Computed values

| Compound | Space group | System | Method | Result |
|---|---|---|---|---|
| Cd$_{3}$F$_{2}$Br$_{4}$ | I4/mmm, No. 139 | - | DFT-r2SCAN | bulk modulus 31 GPa |
| Co$_{7}$Rh | C2/m, No. 12 | +2% [001] uniaxial strain | DFT-PBEsol | volume 11.0 A^3/atom |